Crystal & Space group & Case & Method & Remark & Result \\
\hline
the reaction HfI4(g) + 3/2 (CH3)3CNH2(g) → HfN(s) + CH3C(CH2)CH3(g) + 1/2 CH3C(CH3)NH(g) + 1/2 CH3I(g) + 7/2 HI(g) & - & - & r2SCAN+rVV10//rev-vdW-DF2 & this method missed its lab check, putting depositions too far uphill & electronic reaction energy 3.80 eV; reaction free energy with each gas at 1 bar (200 °C) 1.22 eV; reaction free energy with each gas at 1 bar (300 °C) 0.81 eV; reaction free energy with each gas at 1 bar (400 °C) 0.39 eV \\
diffusion of Al along the Σ11 (113)[1$\bar{1}$0] symmetric tilt GB in fcc Rh & - & - & RPBE & the same calculation in r2SCAN missed its lab check & activation energy including any defect formation (along [1-10]) 2.19 eV; activation energy including any defect formation (along [33-2]) 2.87 eV; activation energy in the easiest direction minus the bulk's -1.02 eV; activation energy in the easiest direction minus the bulk's, plus the segregation energy -1.12 eV \\
H$_{2}$Se on the bare (001) surface of TiSi$_{2}$ in the C54 structure & - & 0.64 intact molecules per nm² & optB88-vdW & not checked against measurements; the thin slab distorts; the surface is metastable, as it has a lower form; at best metastable, as a reacted form is lower in r2SCAN+rVV10 & adsorption energy (negative if bound) -0.95 eV \\
Al at the coincidence interface of Cu(111) with two sheets of 2H-MoS2 & - & substituting on the most compressed Cu site, one solute atom per 1.04 nm², matched at 19:12 surface cells, rotated by 6.6°, MoS2 strained by -0.2% and -0.2% & r2SCAN+rVV10 & not checked against measurements; an idealized interface, with no sites tried inside the MoS2 & segregation energy from a substitutional site in bulk Cu (negative if bound) 0.14 eV \\
pristine β-Si$_{3}$N$_{4}$(0001) & - & F atom (bonded to Si of the surface; one of 3 alike) of reacted ClF3 (split into Cl (on N) and 3 × F (on Si)), adsorption density 0.67 nm⁻² & HSE06 ΔSCF on r2SCAN+rVV10 geometries & its lab check passed, but had no case like this; the surface is metastable, as it has a lower form; other products may be lower & core-level F 1s binding energy (from the vacuum level of the adsorbate-free surface, calibrated to one measured line) 691.53 eV \\
the aqueous oxidation of the Si-C bond of Si(OSiH3)2(OH)-CH3 (a cluster model of a low-k organosilicate) by peracetic acid & - & 3 further explicit waters, etchant at 1 mol/L, multistep oxidation & ωB97M-V/SMD//B3LYP-D4 & this method missed its lab check; probably too high, as this functional overestimates saddles with a long O-O bond & electronic energy of the second transition state relative to the separated reactants (C-O forms, Si-C breaks, O-O breaks and 3 H transfers) 97.9 kJ/mol \\
the aqueous cleavage of the V-O bond of VO(OH)2-OVO(OH)2 (a cluster model of V2O5) by HF2⁻ & - & 3 further explicit waters, etchant at 1 mol/L, a path on which the metal first binds the new group & ωB97M-V/C-PCM//B3LYP-D4 & this method missed its lab check; includes the metal's uptake of water; the metal may hold too few waters; forms with a further bridge, which can be much lower, were left out & Gibbs energy of the first transition state relative to the separated reactants (V-F forms and H transfer, 25 °C) 29.2 kJ/mol; Gibbs energy of the first intermediate relative to the separated reactants (with the bond whole and a new group other than water on the metal, 25 °C) -15.8 kJ/mol; Gibbs energy of the second intermediate relative to the separated reactants (with the bond whole and a new group other than water on the metal, 25 °C) -13.1 kJ/mol; Gibbs energy of the third intermediate relative to the separated reactants (with the bond whole and a new group other than water on the metal, 25 °C) 8.0 kJ/mol \\
diffusion of the interstitial B along the Σ11 (113)[1-10] symmetric tilt grain boundary in L12 Al3Sc & - & - & r²SCAN & not checked against measurements & migration barrier (along [1-10]) 1.65 eV; migration barrier (along [33-2]) 2.48 eV; migration barrier in the easiest direction minus the bulk's -0.08 eV; migration barrier in the easiest direction minus the bulk's, plus the segregation energy -1.61 eV \\
osmium & No. 194 & vacancy-mediated migration of Be, substitutional on the Os site, paired with V_Os & optB86b-vdW on r2SCAN geometries & not checked against measurements & migration barrier (in all three dimensions) 2.30 eV; top of the highest hop in which the guest moves (above the lowest guest-vacancy pair) 0.47 eV; solute-vacancy binding energy (positive if they attract) 0.26 eV \\
outward diffusion of S at the Al-terminated γ-TiAl(110) surface & - & indices of the four-atom cell, 1.5 S atoms/nm², from its most stable site 2.15 to 5 Å deep to that up to 2.15 Å deep & BEEF-vdW on rescaled rev-vdW-DF2 geometries & not checked against measurements; metastable, as a structure with a displaced host atom lies lower & overall barrier (without zero-point energy) 1.68 eV \\
association complex formed by TaH$_{2}$F$_{3}$ and SiH$_{4}$ in the gas phase before they exchange ligands to yield TaH$_{3}$F$_{2}$ and SiH$_{3}$F & - & multiplicity: singlet & ωB97X-D3(BJ) & - & entropy at 298 K and 1 bar relative to the separated reactants -133.8 J/(mol K); Ta-Si distance (additional bond between the two reactants) 3.07 Å; Ta-Si Mayer bond order (additional bond between the two reactants) 0.26; H-Si distance (additional bond between the two reactants) 2.24 Å; H-Si Mayer bond order (additional bond between the two reactants) 0.12; total Hirshfeld charge on the first reactant's atoms -0.09 e \\
Ga$_{2}$O$_{3}$ in the amorphous phase & - & O atom (bonded to 3 Ga; 3.46 Å from the defect) at interstitial H (charge +1; as a hydroxyl; nearest metals Ga at 2.3 Å, Ga at 2.4 Å, Ga at 2.4 Å, Ga at 2.5 Å and Ga at 2.9 Å) & r²SCAN & such values missed their lab check; a learned potential made the glass & quadrupole coupling C_Q of ¹⁷O 6.92 MHz; field-gradient asymmetry η 0.15 \\
product complex of the gas-phase abstraction Co(acac)2 + OH → Co(CH3C(O)CHC(CH2)O)(acac) + H2O & - & quintet; acac: acetylacetonate & PW6B95-D3(BJ)//ωB97X-D3(BJ) & not checked against measurements & enthalpy at 298 K relative to the separated reactants -124.3 kJ/mol \\
niobium diboride & No. 191 & Y$_\text{Nb}$ & PBEsol on r2SCAN geometries & not checked against measurements & solution energy (against bulk Y and bulk Nb) 0.25 eV \\
bare (111)-oriented copper surface & - & surface Cu atom (bonded to 9 Cu, and to Ge of the adsorbate; level with the adsorbate-free surface's top heavy atom) beside intact adsorbed GeCl2, adsorption density 1.14 nm⁻² & r2SCAN ΔSCF on r2SCAN+rVV10 geometries & its lab check passed, but had no case like this; at best metastable, as a reacted form is lower & core-level Cu 2p3/2 binding energy (from the Fermi level, calibrated to one measured line) 933.03 eV; core-level Cu 2p3/2 binding-energy shift (relative to the substrate's own line) 0.23 eV; initial-state part of the Cu 2p3/2 shift (relative to the substrate's own line) 0.32 eV; final-state (screening) part of the Cu 2p3/2 shift (relative to the substrate's own line) -0.09 eV \\
(101) face of α-cristobalite (SiO$_{2}$) bearing 4.9 single silanols (≡Si–OH) per square nanometre & - & reaction O-AlMe(OiPr)* + NH2 → O-Al(OiPr)(CH2)* + NH3 (hydrogen abstraction by a radical; following O-H* + AlMe2(OiPr) → O-AlMe(OiPr)* + CH4; the grafted Al is bonded to one O and one OH of the surface), lateral cell size 1.63 nm² & transition-state theory on r2SCAN+rVV10 & not checked against measurements; a higher saddle may lie on the way; a lower path may exist; depends by tenths of an eV on whether the radical is hydrogen-bonded; depends on whether the radical takes a hydrogen bond & log10 of the rate constant of crossing the barrier in s⁻¹ (from the adsorbed state, 300 °C) 6.8; log10 of the rate constant of crossing the barrier in s⁻¹ (from the adsorbed state, 400 °C) 7.8 \\
amorphous Al2O3 between Pt(111) electrodes & - & O atom (bonded to 3 Al at 1.83 to 1.91 Å; 4.1 Å into the amorphous Al2O3 from the electrode's outer plane) in a stack & LAK ΔSCF on r2SCAN geometries & atoms' shifts narrowly missed their lab check; one small model of the interface; the shift's zero is unsure by a few tenths of an eV & core-level O 1s binding-energy shift (relative to the mean line 3 to 5.5 Å from the metal in the amorphous Al2O3) -0.72 eV \\
V_O in a-In-Ga-Zn-O (In:Ga:Zn = 10:1:1) & - & structure 1, 177 atoms per cell & HSE06 + transition-state theory with r2SCAN prefactors & a learned potential made the glass; not checked against measurements; a lower path may be missing & log10 of the defect's diffusivity in cm²/s (charge +2, at 100 °C) -24.1; log10 of the defect's diffusivity in cm²/s (charge +2, at 200 °C) -19.1; log10 of the defect's diffusivity in cm²/s (charge +2, at 300 °C) -15.8; log10 of the defect's diffusivity in cm²/s (charge +2, at 400 °C) -13.4 \\
La/Ta co-substituted Pca2₁ ZrO$_{2}$ (La on 6.25% of cation sites, Ta on 6.25% of cation sites) & - & (001) film with ε$_{xx}$ = ε$_{yy}$ = 0% in the film plane, one Zr$_{28}$La$_{2}$Ta$_{2}$O$_{64}$ SQS supercell, homogeneous reversal via space group Pbcm, O atoms traversing the cation planes & r2SCAN+rVV10 & - & mean travel of the anions relative to the cations 0.722 Å; effective charge of an anion over its travel -2.02 e \\
amorphous Ga-Zn oxide (Ga:Zn = 1:2) & - & Zn atom (bonded to 4 O; to 3 O without the defect; 3.16 Å from the defect) at interstitial H (charge +1; as a hydroxyl; nearest metals Zn at 2.4 Å, Zn at 2.5 Å, Zn at 2.6 Å, Zn at 3.2 Å and Zn at 3.2 Å) & LAK on r2SCAN geometries & such values missed their lab check; a learned potential made the glass & quadrupole coupling C_Q of ⁶⁷Zn 31.8 MHz \\
Ru2Al3 & I4/mmm & Re migration by the vacancy mechanism, on Al's site, paired with a vacancy of Al & PBEsol on r2SCAN geometries & not checked against measurements; activation energies built on it missed their lab check & migration barrier (within the (001) plane) 1.18 eV; upper bound on the migration barrier (in all three dimensions) 4.01 eV; top of the highest hop in which the guest moves (above the lowest guest-vacancy pair) 1.18 eV \\
potassium tantalum oxide & No. 221 & cubic perovskite, ideal tensile test along [100], cell free to relax under zero stress in the other components & PBEsol & past the first instability in r2SCAN & true tensile stress (at 1% tensile strain) 4.09 GPa; true tensile stress (at 2.5% tensile strain) 9.48 GPa; true tensile stress (at 5% tensile strain) 16.7 GPa; true tensile stress (at 7.5% tensile strain) 22.1 GPa; true tensile stress (at 10% tensile strain) 26.1 GPa; true tensile stress (at 12.5% tensile strain) 28.9 GPa \\
reactant complex of the gas-phase ligand exchange Ir(cod)Cp + AlCl3 → Ir(cod)Cl + AlCpCl2 & - & singlet; cod: 1,5-cyclooctadiene & ωB97X-D3(BJ) & - & Al-C distance (bond that the reaction forms) 2.19 Å; Al-C Mayer bond order (bond that the reaction forms) 0.53 \\
reactant complex of the gas-phase abstraction Cu(Me-amd) + OH → Cu(CH3NC(CH3)NCH2) + H2O & - & doublet; Me-amd: N,N'-dimethylacetamidinate & r2SCAN-D4//ωB97X-D3(BJ) & not checked against measurements & enthalpy at 298 K relative to the separated reactants -321.6 kJ/mol \\
amorphous indium gallium zinc oxide with an atomic ratio of In:Ga:Zn = 1:4:1 & - & O atom (bonded to 1 In and 2 Ga; 3.19 Å from the defect) at interstitial H (charge -1; as a hydroxyl; nearest metals Ga at 2.5 Å, Ga at 2.5 Å, Ga at 2.7 Å, Ga at 2.9 Å and Zn at 2.9 Å) & r²SCAN & not checked against measurements; a learned potential made the glass; metals trap two of the electrons, and in HSE06 such forms are almost never as stable as charge +1; includes a lasting rearrangement of the glass; without the cell's charged background, about 0.2 eV higher per unit of positive charge; with the core hole its sign may differ & initial-state O 1s binding-energy shift (relative to its element's mean in the defect-free film) -0.04 eV; initial-state O 1s binding-energy shift (relative to the same atom without the defect) -0.41 eV \\
antiparallel bilayer of CdI2-type ZnBr2 on HfSe2 in AbC CbA stacking & - & stacking listed bottom to top, anions in uppercase, layers strained to a common in-plane lattice constant & LDA & not checked against measurements & energy relative to AbC AcB stacking 57.27 meV per unit cell; interlayer spacing between the facing atomic planes 3.654 Å; electrostatic potential step (vacuum above minus below) 132.9 mV \\
bare GaN(10$\bar{1}$0) surface & - & ordered monolayer of the sulfonic acid C10H5F17O3S (R-SO3H → RSO3* + H*, R = 1H,1H,2H,2H-perfluorodecyl, H* on a surface anion), coverage 2.03 molecules nm⁻², 1 per surface cell & rev-vdW-DF2 & this kind of calculation missed its lab check & monolayer thickness (from the uncoated surface's top atom to the molecules', not counting H) 10.1 Å \\
HNMe2 adsorbed on fluorinated α-Al2O3(1-102), with 8.2 terminal F and 8.2 bridging F per nm² & - & 0.82 intact molecules per nm² & r2SCAN+rVV10 & the surface is metastable, as it has a lower form; a bond of the surface opens & net Bader charge on the adsorbate 0.09 e; vacuum level shift on adsorption -2.54 eV \\
YF3(010) with one added YF3 unit & - & reaction Y* + F* + CH4(g) → Y(CH3)* + HF(g) at the added Y atom (originally bonded to 6 F), 1.66 nm² cell & RPBE//r2SCAN+rVV10 & not checked against measurements & reaction energy of the ligand's uptake 2.70 eV \\
aqueous cleavage of the Si-Si bond of SiH2-SiH2 in the ring SiH2(SiH2)4 (a cluster model of amorphous silicon) by HF & - & direct mechanism with no adduct intermediate, 3 additional explicit waters, etchant concentration 1 mol/L & B3LYP-D4/C-PCM & this method missed its lab check & Gibbs energy rise at 25 °C (between the two points that set ωB97M-V's barrier) 123.1 kJ/mol \\
polar orthorhombic (space group No. 29) ZrO$_{2}$ with Mg on 3.12% of cation sites, compensating V_O on 1.56% and uncompensated V_O on 3.12% of O sites & - & no applied stress, one SQS realization with cell contents Zr$_{31}$MgO$_{61}$ & r2SCAN+rVV10 & not checked against measurements & mean static permittivity (at fixed strain) 26.6; mean optical permittivity 5.36; static permittivity along the long axis a (at fixed strain) 21.9; static permittivity along b (at fixed strain) 27.7; static permittivity along the polar axis c (at fixed strain) 30.2 \\
wurtzite aluminium nitride & No. 186 & nearest-neighbor Vac$_\text{N}$–Mg$_\text{Al}$ pair, charge -1, spin 1/2, about Cs symmetry, nucleus: Al with 3 N at 1.90 Å, with the most spin & PBEsol on HSE06 geometries & the sign means little, as η is near 1 & quadrupole coupling eQVzz/h of ²⁷Al 3.58 MHz \\